| compound | space group | system | theory | remark | result |
|---|---|---|---|---|---|
| Si dangling bond with C, C, N back bonds plus an extra O, near the interface of nitrided SiO2 and 4H-SiC(11-20) | - | 0.7 Å into the 4H-SiC from interface 2 | TASK | one site in one model; shallow levels aren't counted; a lower structure may be missing | stable charge state at the VBM of 4H-SiC 0.00 e; thermodynamically stable charge state with the Fermi level at the 4H-SiC CBM -1 e |
| a-GaZnO (Ga:Zn = 1:5) | - | O atom (bonded to 3 Zn; 3.62 Å from the defect) at an O vacancy (charge 0; the missing O was bonded to 4 Zn; nearest metals Zn at 1.5 Å, Zn at 1.7 Å, Zn at 2.4 Å, Zn at 2.9 Å and Zn at 3.0 Å) | r²SCAN | such values missed their lab check; a learned potential made the glass; includes a lasting rearrangement of the glass | NQCC C_Q for ¹⁷O 3.98 MHz; EFG tensor asymmetry 0.67 |
| near-interfacial germanium vacancy in a SiO2/Si0.5Ge0.5 heterostructure ((001) orientation, Si0.5Ge0.5 strained to match Si) | - | 4.9 Å into the Si0.5Ge0.5 from interface 2, at a site bonded to 2 Ge + 2 Si | HISS | one site in one model; one charge is only metastable; a nearby site is lower; a lower state of another sort isn't counted; the defect moves or rebonds away from this site; the same calculation in HSE06 missed its lab check | thermodynamic charge transition level ε(-2/-3) referenced to the Si0.5Ge0.5 valence band maximum 1.72 eV |
| monoclinic HfO2 | - | (Sn_Hf–Mg_Hf) defect complex, charge -1, spin 1/2, about C1 symmetry | r²SCAN on HSE06 geometries | this charge is never the stable one | total spin-up minus spin-down population of the Hf atoms -0.02 electrons; total spin-up minus spin-down population of the Mg atoms 0.00 electrons; total spin-up minus spin-down population of the O atoms 1.03 electrons; total spin-up minus spin-down population of the Sn atoms -0.01 electrons |
| alpha-quartz SiO2 | - | (S_O–Ga_Si) defect complex, charge 0, spin 1/2, about C1 symmetry, nucleus: S with 1 Si at 2.12 Å and 1 Ga at 2.34 Å, part of the defect and with the most spin | PBEsol on HSE06 geometries | the isotropic part lacks core polarization | A_iso(³³S) 18.3 MHz; dipolar part T of the ³³S hyperfine tensor (A∥ = A_iso + 2T) 72.9 MHz |
| 4H-SiC slab with a bare (11-20) face | - | surface C atom (bonded to 3 Si, and to C of the adsorbate; level with the adsorbate-free surface's top heavy atom) beside reacted InMe3 (split into CH3In (on C and Si), CH3 (on Si) and CH3 (on C)), coverage 0.93 per nm² | r²SCAN on r²SCAN+rVV10 geometries | other products may be lower | ground-state Bader charge of C -1.99 e; Bader charge on core-ionised C, counting the hole's positive charge -1.97 e |
| layered hexagonal (held flat) GaN with Mg on 25% of the cation sites and Ge on 25% of the cation sites | - | stress-free, one quasi-random Ga24Mg12Ge12N48 cell | HSE06 on r²SCAN+rVV10 geometries | this method missed its lab check | calculated band gap (counting any defect levels) 1.95 eV |
| orthorhombic Ni2Si | Pnma | Sb in solid solution, rich limits set by the pure elements or spontaneous vacancies, ignoring other compounds | r²SCAN | not checked against measurements; this route is in doubt | equilibrium interstitial diffusion activation energy Q in the Ni-rich limit, measured from its lowest-energy site 7.10 eV; equilibrium interstitial diffusion activation energy Q in the Si-rich limit, measured from its lowest-energy site 5.52 eV |
| aqueous-phase Si-C oxidation of Si(OH)2F-CH2SiH3 (cluster model of either SiC or SiCO) by H2O2 | - | 3 further explicit waters, etchant at 1 mol/L, multistep oxidation | PBE0-D3(BJ)/SMD//B3LYP-D4 | this method missed its lab check | effective activation Gibbs energy at 25 °C (maximum rise above the lowest preceding minimum, reactants included) 128.8 kJ mol⁻¹; log10(k_Eyring/s⁻¹) per bond at 25 °C with 1 mol/L etchant -9.8 |
| sapphire (Al2O3) | - | (Y_Al–Ga_Al) defect complex, in its lowest form at each charge | r²SCAN | not checked against measurements | defect relaxation volume for q = 0 16.2 Å3; slope of the defect formation energy versus biaxial strain in the (001) plane (tensile positive) for charge state 0 -521 meV/%; strain coefficient of the formation energy for uniaxial stress along [100], tension positive, charge state q = 0 -184 meV/% |
| baddeleyite (ZrO2) | - | (H_i–Ta_Zr) defect complex, charge -1, spin 1/2, about C1 symmetry, nucleus: Zr with 7 O at 2.07 to 2.26 Å, 3.53 Å from the atom with the most spin | r²SCAN on HSE06 geometries | not checked against measurements | e²qQ/h (⁹¹Zr) -19.1 MHz |
| a-InZnO (In:Zn = 2:1) | - | O atom (neighbours Zn at 2.00 Å (which has 4 O), In at 2.08 Å (3 O), In at 2.10 Å (4 O); 3.73 Å from the defect) at an O vacancy holding one H (charge 0; as H on metal; the missing O was bonded to 2 In and 2 Zn; nearest metals Zn at 1.8 Å, Zn at 2.1 Å, In at 2.5 Å, In at 2.8 Å and In at 3.1 Å) | r²SCAN | not checked against measurements; a learned potential made the glass; it may ionize in a larger cell; this form is never the stable one in HSE06 | ¹⁷O a_iso -72.0 MHz; ¹⁷O hyperfine tensor eigenvalue closest to zero -57.0 MHz; oxygen-17 principal hyperfine parameter A of intermediate magnitude -57.0 MHz; largest-magnitude principal value of the ¹⁷O hyperfine tensor -102 MHz |
| reaction NiCp2* → Ni(Cp)* + (Cp)* on Ni/Si-terminated NiSi(111) precovered with 3.9 I per nm² | - | 1.54 nm² cell | r²SCAN+rVV10//rev-vdW-DF2 | the same calculation in rev-vdW-DF2 missed its lab check on clean surfaces' barriers; the layer rearranges into a higher form than its reference, and a lower one may exist; any barrier to entering the layer is left out; DFT didn't follow the whole path | transition-state energy relative to the gas-phase reactant 0.08 eV |
| wet-etch step in which HF in water breaks the Si–Si bond of the SiH3-SiH3 model of silicon | - | no further explicit waters, etchant at 1 mol/L, direct path with no adduct | ωB97M-V/C-PCM//B3LYP-D4 | this method missed its lab check | ΔG(separated reactants → reactant complex) at 25 °C 20.0 kJ mol⁻¹; ΔGTS (relative to separated reactants, Si-F formation, Si-Si cleavage, H transfer, T = 25 °C) 189.7 kJ mol⁻¹; Gibbs energy ΔG of the post-reactive complex relative to the reactants at infinite separation (25 °C) -92.7 kJ mol⁻¹ |
| a-In–Ga–Zn–O with cation ratio In:Ga:Zn = 4:2:3 | - | O atom (bonded to 2 In and 1 Ga; 3.14 Å from the defect) at an O vacancy (charge 0; the missing O was bonded to 1 In, 1 Ga and 1 Zn; nearest metals Ga at 1.7 Å, Zn at 1.9 Å, In at 2.4 Å, Zn at 3.0 Å and Zn at 3.5 Å) | r²SCAN | such values missed their lab check; a learned potential made the glass | NQCC C_Q for ¹⁷O 4.30 MHz; EFG tensor asymmetry 0.09 |
| alpha-quartz GeO2 | P3121 | (P_Ge–Al_Ge) defect complex, in its lowest form at each charge | DD-r²SCAN | not checked against measurements | defect relaxation volume for q = 0 -5.0 Å3; slope of the defect formation energy versus biaxial strain in the (001) plane (tensile positive) for charge state 0 8 meV/%; dE_f/dε for uniaxial stress ∥ [100] (ε > 0 in tension, q = 0, min. over orientations) -14 meV/%; dE_f/dε for uniaxial stress ∥ [100] (ε > 0 in tension, q = 0, max. over orientations) 19 meV/% |
| Br-terminated Ge(100)-(2×1) (one Br per dimer atom) | - | etch step (*Ge)GeBr3 → *GeBr + GeBr2(g) (GeBr2 leaving; once the site has reacted with 2 Br2), 1.28 nm² cell | r²SCAN+rVV10 | this method missed its lab check on barriers; a state is metallic, and so sensitive to the k-mesh; includes the strain of a crowded layer; may include the relief of strain in an etched pit; other bonds change too; the group first parts from its back bond; the path was followed in a higher electronic state | activation energy Ea of the reverse reaction from an intermediate 1.11 eV |
| protonolysis reaction TaI5(g) + PH3(g) → Ta(PH2)I4(g) + HI(g) | - | - | transition-state theory with Eckart tunneling on ωB97M-V//ωB97X-D3(BJ) | this method missed its lab check on rates | log10 k_HPL at 100 °C (k in cm³/molecule/s) -23.9; log10 k_HPL at 200 °C (k in cm³/molecule/s) -21.7; log10 k_HPL at 300 °C (k in cm³/molecule/s) -20.2; log10 k_HPL at 400 °C (k in cm³/molecule/s) -19.1 |
| Si-O bond breaking by HF2⁻(aq) in SiO2 modeled as a Si(OH)2F-OSiH3 cluster | - | 2 further explicit waters, etchant at 1 mol/L, associative path | r²SCAN-D4/SMD//B3LYP-D4 | this method missed its lab check; rough, as its top isn't a saddle | effective activation Gibbs energy at 25 °C (maximum rise above the lowest preceding minimum, reactants included) 25.2 kJ mol⁻¹; log10(k_Eyring/s⁻¹) per bond at 25 °C with 1 mol/L etchant 8.4 |
| Ir(acac)(CO)2 adsorbed on Ir(100) | - | acac: acetylacetonate | detailed balance with unit sticking on r²SCAN+rVV10//rev-vdW-DF2 | the same calculation in rev-vdW-DF2 missed its lab check on binding energies | log10 of the desorption rate constant in s⁻¹ at 200 °C -24.5; log10 of the desorption rate constant in s⁻¹ at 300 °C -16.9; log10 of the desorption rate constant in s⁻¹ at 400 °C -11.6 |
| wurtzite ZnO | - | (Li_i–Li_Zn) defect complex, charge 0, Cs symmetry, local vibrational mode: the 8th highest of 8, in a phonon gap | r²SCAN | its lab check passed, but had no case like this; the structure may be metastable in r2SCAN | isotope shift of the harmonic wavenumber for ⁶Li in place of ⁷Li at both of the defect's Li 5.6 cm⁻¹ |
| reactant complex (RC) of the oxidative addition Rh(CH2CHCH2)(CO)(g) + CH3OH(g) → RhH(CH2CHCH2)(CH3O)(CO)(g) | - | singlet | PW6B95-D3(BJ)//ωB97X-D3(BJ) | not checked against measurements | enthalpy minus the summed enthalpies of the isolated reactants, all at 298 K -68.3 kJ mol⁻¹ |
| BN | F-43m | recoiling B atom, bonded to 4 N, 184-atom cell at 0 K, kicked along [-1 1 0.2], 43° from pointing at a bonded neighbour, on a line that passes 0.3 Å from the B atom 2.5 Å ahead | r²SCAN molecular dynamics | not checked against measurements; from the kinematics of one head-on collision with a free atom | minimum hydrogen ion kinetic energy to reach the recoil threshold for any stable defect 359 eV; minimum helium ion kinetic energy to reach the recoil threshold for any stable defect 142 eV; minimum boron ion kinetic energy to reach the recoil threshold for any stable defect 112 eV; minimum fluorine ion kinetic energy to reach the recoil threshold for any stable defect 121 eV; minimum argon ion kinetic energy to reach the recoil threshold for any stable defect 167 eV; minimum arsenic ion kinetic energy to reach the recoil threshold for any stable defect 254 eV |
| N_O with added F near the a-SiO2/a-InGaZnO4 interface | - | 6.5 Å into the amorphous InGaZnO4 from interface 1 | r²SCAN | one site in one model; includes a wider rearrangement of the stack; its depth differs with its charge; not checked against measurements | Eb(F) at constant q = +1 (vs. free F atom, Eb > 0 means bound) 4.23 eV; Eb(F) at constant q = 0 (vs. free F atom, Eb > 0 means bound) 3.47 eV |
| ordered Hf0.5Zr0.5O2 | Pc | Fe_Hf, polar orthorhombic phase, Hf and Zr in alternate (001) planes, charge +1, spin 5/2, about C1 symmetry, nucleus: O with 1 Fe at 1.86 Å and 2 Zr at 2.10 to 2.25 Å, 1.86 Å from the atom with the most spin | HSE06 | a lower, rearranged state exists | isotropic ¹⁷O HFCC -6.29 MHz; ¹⁷O dipolar hyperfine coupling T (A∥ = a_iso + 2T) 2.93 MHz; ¹⁷O nuclear quadrupole coupling e²Qq/h -5.71 MHz; asymmetry parameter of the electric-field-gradient (EFG) tensor 0.54; N↑ − N↓ in the atom's Voronoi cell 0.040 electrons; PAW-sphere s spin population of the atom 0.003 electrons |
| first intermediate in the aqueous oxidation of the Ge-Si bond of Ge(SiH3)2(OH)-SiH3 (a cluster model of SiGe) by H2O2 with F⁻ | - | 3 further explicit waters, etchant at 1 mol/L, its parts already together, multistep oxidation; at this point: with the bond whole | B3LYP-D4/C-PCM | - | Ge–Si_LG distance (LG: leaving group) 2.690 Å |
| N on O's site near the interface of amorphous HfO2 on amorphous In3GaZn2O8 | - | 6.4 Å into the amorphous In3GaZn2O8 from interface 1, at a site bonded to 1 Ga + 2 In + 1 Zn | HSE06 | one site in one model; one charge is only metastable; the glass itself may hold the carrier; includes a wider rearrangement of the stack; this method missed its lab check; includes rebonding | unrelaxed trap level (+1 → +2, initial-state geometry) above the valence band top of amorphous In3GaZn2O8 0.49 eV; relaxation energy after the vertical transition from charge +1 to +2 1.93 eV; configuration coordinate displacement ΔQ for the +2/+1 transition 8.7 amu^½ Å |
| a-In–Ga–Zn–O with cation ratio In:Ga:Zn = 2:1:3 | - | O atom (bonded to 2 In and 2 Zn; 3.80 Å from the defect) at interstitial H (charge -1; as H on metal; nearest metals In at 1.8 Å, Zn at 2.4 Å, Zn at 2.5 Å, In at 2.8 Å and Zn at 3.0 Å) | HSE06 on r²SCAN geometries | such values missed their lab check; a learned potential made the glass; usually not the lowest form at this charge | NQCC C_Q for ¹⁷O 1.56 MHz |
| gas-phase dissociative ionization e⁻ + NbCl5(OMe2) → NbCl5 + Me2O⁺ + 2 e⁻ | - | - | PBE0-D3(BJ)//ωB97X-D3(BJ) | not checked against measurements | reaction threshold energy from thermochemistry at 0 K 10.28 eV |
| amorphous In2O3 | - | O atom (neighbours In at 2.11 Å (which has 5 O), In at 2.14 Å (6 O), In at 2.18 Å (5 O); 3.76 Å from the defect) at an O vacancy with one H 2.5 Å away (charge -1; as H on metal; the missing O was bonded to 3 In; the metals nearest to the vacant site are In at 1.7 Å, In at 2.0 Å, In at 2.5 Å, In at 3.3 Å and In at 4.0 Å) | HSE06 ΔSCF on r²SCAN geometries | not checked against measurements; a learned potential made the glass; it may ionize in a larger cell; metals trap two of the electrons, and in HSE06 such forms are almost never as stable as charge +1; without the cell's charged background, about 0.2 eV higher per unit of positive charge | O 1s binding energy relative to the average for oxygen in the defect-free film -0.54 eV |
| zinc-blende GaP | F-43m | vacancy of P, charge +3, atom: Ga with 3 P at 2.29 Å, 2.9 Å from the defect | PBEsol ΔSCF on r²SCAN geometries | such values missed their lab check, which had only other elements; one k-point can split like atoms by about 0.3 eV; less sure, as charge may have moved towards the hole | binding-energy shift of the Ga 2p photoemission peak from its position in the defect-free material 1.31 eV |
| a-In–Ga–Zn–O with cation ratio In:Ga:Zn = 1:3:6 | - | O atom (neighbours Ga at 1.90 Å (which has 4 O), Zn at 1.99 Å (4 O), Zn at 2.07 Å (4 O), Zn at 2.10 Å (4 O); 2.2 Å from the defect) at an O vacancy (charge +2; the missing O was bonded to 2 Ga and 1 Zn; nearest metals Ga at 2.0 Å, Zn at 2.5 Å, Zn at 3.1 Å, Ga at 3.2 Å and Zn at 3.4 Å) | LAK ΔSCF on r²SCAN geometries | not checked against measurements; a learned potential made the glass; includes a lasting rearrangement of the glass; without the cell's charged background, about 0.2 eV higher per unit of positive charge | O 1s binding energy relative to the average for oxygen in the defect-free film 0.95 eV |